formula	symmetry	system	functional	calculated minimum vertical band gap [eV]
Ga2Al2P3As	Amm2, No. 38	-1.2% uniaxial deformation along [010]	LDA	1.343